First-principles data

crystal, case, functional, remark, initial-state In 1s core-level shift (CLS) from the mean In binding energy in the defect-free film [eV], initial-state In 1s core-level binding energy shift relative to the same atom in the defect-free structure [eV]
amorphous indium-gallium oxide (1:2 In:Ga), "In atom (bonded to 6 O; 3.77 Å from the defect) at an O vacancy (charge +2; the missing O was bonded to 1 In and 2 Ga; nearest metals Ga at 1.7 Å, Ga at 2.0 Å, In at 2.5 Å, Ga at 3.0 Å and Ga at 3.0 Å)", DFT-r2SCAN, "not checked against measurements; a learned potential made the glass; without the cell's charged background, about 0.2 eV higher per unit of positive charge; with the core hole its sign may differ", 0.08, -0.10
amorphous InGaZnO_x (In/Ga/Zn molar ratio 3/2/1), "In atom (with a share of the trapped electrons; neighbours O at 2.21, 2.29, 2.35, 2.39 and 2.44 Å; nearest metal In at 3.02 Å; 3.25 Å from the defect) at an O vacancy holding one H (charge -1; as H on metal; the missing O was bonded to 2 In, 1 Ga and 1 Zn; nearest metals Zn at 1.8 Å, Ga at 2.0 Å, In at 2.2 Å, In at 2.6 Å and In at 3.3 Å)", DFT-r2SCAN, "not checked against measurements; a learned potential made the glass; it may ionize in a larger cell; metals trap two of the electrons, and in HSE06 such forms are almost never as stable as charge +1; includes a lasting rearrangement of the glass; without the cell's charged background, about 0.2 eV higher per unit of positive charge; with the core hole its sign may differ", 0.54, -0.06
amorphous In-Ga oxide (In:Ga = 2:1), "In atom (with a share of the trapped electrons; neighbours O at 2.07, 2.12 and 2.22 Å; nearest metal In at 2.86 Å; 3.28 Å from the defect) at interstitial H (charge -1; as a hydroxyl; nearest metals In at 2.6 Å, In at 2.6 Å, In at 2.8 Å, In at 2.9 Å and In at 3.3 Å)", DFT-r2SCAN, "not checked against measurements; a learned potential made the glass; metals trap two of the electrons, and in HSE06 such forms are almost never as stable as charge +1; without the cell's charged background, about 0.2 eV higher per unit of positive charge; with the core hole its sign may differ", 0.06, -0.02
amorphous indium-zinc oxide (1:3 In:Zn), "In atom (bonded to 4 O; 3.94 Å from the defect) at an O vacancy holding one H (charge +1; as H on metal; the missing O was bonded to 1 In and 3 Zn; nearest metals Zn at 1.8 Å, Zn at 2.0 Å, In at 2.4 Å, Zn at 2.5 Å and Zn at 3.0 Å)", DFT-r2SCAN, "not checked against measurements; a learned potential made the glass; without the cell's charged background, about 0.2 eV higher per unit of positive charge; with the core hole its sign may differ", 0.28, 0.06
amorphous InGaZnO_x (In/Ga/Zn molar ratio 4/1/1), "In atom (bonded to 5 O; 3.82 Å from the defect) at an O vacancy holding one H (charge +1; as H on metal; the missing O was bonded to 4 In; nearest metals In at 2.1 Å, In at 2.2 Å, In at 2.3 Å, In at 2.8 Å and In at 3.8 Å)", DFT-r2SCAN, "not checked against measurements; a learned potential made the glass; without the cell's charged background, about 0.2 eV higher per unit of positive charge; with the core hole its sign may differ", -0.13, 0.03
amorphous indium-gallium oxide (3:1 In:Ga), "In atom (bonded to 6 O; 3.40 Å from the defect) at an O vacancy holding one H (charge +1; as H on metal; the missing O was bonded to 2 In and 2 Ga; nearest metals Ga at 1.9 Å, In at 2.3 Å, Ga at 2.4 Å, In at 2.5 Å and Ga at 3.4 Å)", DFT-r2SCAN, "not checked against measurements; a learned potential made the glass; the structure isn't a minimum in HSE06; includes a lasting rearrangement of the glass; without the cell's charged background, about 0.2 eV higher per unit of positive charge; with the core hole its sign may differ", -0.31, 0.07
glassy In2O3, "In atom (bonded to 6 O; 2.53 Å from the defect) at interstitial H (charge -1; as H on metal; nearest metals In at 2.1 Å, In at 2.2 Å, In at 2.4 Å, In at 2.5 Å and In at 3.2 Å)", DFT-r2SCAN, "not checked against measurements; a learned potential made the glass; usually not the lowest form at this charge; includes a lasting rearrangement of the glass; without the cell's charged background, about 0.2 eV higher per unit of positive charge; with the core hole its sign may differ", 0.07, 0.43
amorphous indium-zinc oxide (2:1 In:Zn), "In atom (bonded to 6 O; 2.95 Å from the defect) at interstitial H (charge -1; as a hydroxyl; nearest metals In at 2.4 Å, In at 2.5 Å, In at 2.6 Å, Zn at 2.6 Å and In at 2.9 Å)", DFT-r2SCAN, "not checked against measurements; a learned potential made the glass; the structure isn't a minimum in HSE06; it may ionize in a larger cell; metals trap two of the electrons, and in HSE06 such forms are almost never as stable as charge +1; includes a lasting rearrangement of the glass; without the cell's charged background, about 0.2 eV higher per unit of positive charge; with the core hole its sign may differ", -0.22, 0.21